KWO3 (space group Pm-3m); r²SCAN; average volume per atom 12.1 A^3/atom
Nb2V9SiB6 (space group P4/mcc); r²SCAN; bulk modulus K 241 GPa
LiFeSiO4 (space group C2221); r²SCAN; formation energy per atom -2.37 eV per atom
FeSnSe3 (space group P21/m); r2SCAN+rVV10; average volume per atom 24.9 A^3/atom
KCuVF7 (space group C2/c); r2SCAN+U; largest altermagnetic band splitting 0.31 eV; average AM spin splitting 0.069 eV; energy by which the lowest altermagnetic ordering is favored over its best non-AM competitor 0.2 meV per magnetic atom
Zn7FeScO10 (space group R3m); r2SCAN+U; bulk modulus K 159 GPa
Ga5C4 (space group P-1); r²SCAN; average volume per atom 23.6 A^3/atom
Ba3Ti2ReO6(BO3)2 (space group Ima2); r²SCAN; formation energy per atom -2.93 eV per atom
Ru3Bi5 (space group P-1); r2SCAN+rVV10; formation energy per atom 0.05 eV per atom
Cs5KAsI3 (space group P1), treated as non-magnetic; r²SCAN; calculated density 2.97 g cm⁻³; cohesion energy 2.26 eV per atom
TiVPt2 (space group I4/mmm); r²SCAN; shear elastic modulus 114 GPa; E 291 GPa
CaSc2Ni (space group Pmc21); r²SCAN; calculated density 3.13 g cm⁻³; decomposition energy ΔEd (compound minus competing phases) 38 meV per atom; cohesion energy 3.91 eV per atom; N(EF) 0.91 per eV per atom
monoclinic GaAlO3; AFQMC on cohesion (against r2SCAN); ΔE_coh (AFQMC − DFT) 0.00 eV per atom
ordered BeAl2Ge0.5Si0.5N4 (space group P1); r²SCAN; calculated density 3.66 g cm⁻³; decomposition energy ΔEd (compound minus competing phases) 22 meV per atom; cohesion energy 5.63 eV per atom
Na3Mg2Hf2O6N (space group C2/m); r²SCAN; average volume per atom 11.3 A^3/atom
Mg2Si5N8 (space group Cc), (110) facet; r²SCAN; surface energy 2.11 J m-2
BiPtS3 (space group P3); r2SCAN+rVV10; calculated density 7.39 g cm⁻³; decomposition energy ΔEd (compound minus competing phases) 66 meV per atom; cohesion energy 3.98 eV per atom; N(EF) 0.20 per eV per atom
BaNi2O3 (space group I41/amd); r2SCAN+U; formation energy per atom -1.62 eV per atom
pentavanadium trisilicide (space group I4/mcm), (112) facet; r²SCAN; surface energy 2.59 J m-2
SrSn2O5 (space group Cmcm); r²SCAN; average volume per atom 13.7 A^3/atom
Li2Zn6FeAlO8(CO3)2 (space group Pc); r2SCAN+U; shear elastic modulus 35 GPa; E 96 GPa
SrCrO2 (space group P4/mmm); r2SCAN+U; bulk modulus K 119 GPa
MgBe2WN4 (space group I-42m); r2SCAN+rVV10; shear elastic modulus 91 GPa; E 232 GPa
CaTiRhAgBi3 (space group Pmm2); r²SCAN; maximum local magnetic moment 0.80 Bohr magnetons; magnetic polarization J 0.00 T; Fermi-level spin polarization magnitude 0.00 %; energy advantage of parallel spin alignment over the best alternative arrangement -14 meV per magnetic atom
cobalt oxyhydroxide (space group Pbcn); r2SCAN+rVV10; calculated density 5.68 g cm⁻³; decomposition energy ΔEd (compound minus competing phases) 21 meV per atom; cohesion energy 4.54 eV per atom; vs lab value: CoO2H (NaHF2 type, R-3m): density = 4.92 g/cm³ (X-ray density, X-ray powder diffraction)
PdBe (space group P213), (100) facet; r²SCAN; work function 4.80 eV
Cu2Mg3O5 (space group C2/m), start: r²SCAN; spin-polarised G₀W₀@r2SCAN (with r2SCAN+U's spin-orbit coupling added); G0W0 quasiparticle band gap including spin-orbit coupling (r2SCAN starting point) 3.14 eV; CBM spin splitting (G0W0+SOC, r²SCAN starting point) 0.00 eV; onset of unoccupied d states measured from the conduction band bottom (G0W0+SOC, r2SCAN starting point) 0.00 eV
MnRhO2(SeO3) (space group Pc); r2SCAN+U+rVV10 (remark: the magnetic order is undecided); maximum local magnetic moment 4.18 Bohr magnetons; magnetic polarization J 0.20 T; Fermi-level spin polarization magnitude 79 %; energy advantage of parallel spin alignment over the best alternative arrangement -10 meV per magnetic atom
CrGe2O6 (space group P42/mnm); a test of r2SCAN+U's magnetic order (no splitting calculated); average altermagnetic splitting ⟨ΔE⟩ from HSE06 0.000 eV
BeTi11O20 (space group P-1); r2SCAN+U; maximum local magnetic moment 0.65 Bohr magnetons; magnetic polarization J 0.00 T; energy advantage of parallel spin alignment over the best alternative arrangement -24 meV per magnetic atom
Sr3MgIrO6 (space group R-3c); r²SCAN; average volume per atom 13.5 A^3/atom
LiBe3O2(BO3) (space group P21); r²SCAN; formation energy per atom -2.73 eV per atom